Computed values

| crystal | space group | theory | average volume per atom [Å3/atom] |
|---|---|---|---|
| Ba1 Ca8 Ga9 O42 Si6 Ta3 | C2 | r2SCANh | 12 |
| F6 Ga1 Na1 Rb1 Tl1 | F-43m | DFT-r2SCAN | 15 |
| Ba1 Mg1 Ni3 O8 | R-3m | r2SCAN+U | 14 |
| Y7CmB16 | P6/mmm | DFT-r2SCAN | 12 |
| Co2 Fe1 Mn1 | Fm-3m | DFT-r2SCAN | 11 |
| Mg1 Mo3 O12 Pb1 | P2<sub>1</sub>/c | DFT-r2SCAN | 17 |
| Al1 Cu4 Ga3 Te8 | P-4 | r2SCAN+rVV10 | 27 |
| Cl1 Ga3 Mg1 O1 S4 | P-3m1 | r2SCAN+rVV10 | 19 |